Computed values

* NaTiFeBiO6 (R3): AM05 (remark: doubtful: it includes the strain energy of another functional's geometry) energy of mixing from NaFe2BiO6 and NaTi2BiO6 in the R3 structure 36.70 meV/atom